{"formula": "cubic CsPbBr₃", "sg": "No. 221", "case": "+2.4% uniaxial strain along [110], other dimensions held", "xc": "HSE06@PBE", "calculated electronic band gap [eV]": 2.4}
{"formula": "ordered ZnSe₀.₄Te₀.₆", "sg": "No. 8", "xc": "Stillinger-Weber (force field)", "arithmetic mean of the Voigt and Reuss shear moduli [GPa]": 29.78, "Hill-averaged Young's modulus [GPa]": 78.53}